Calculated properties

According to SevenNet-l3i5 (machine-learned potential), SSe3SnV (#6) (remark: doubtful: it includes the strain energy of another functional's geometry) has a ΔEf of -0.5 eV per atom.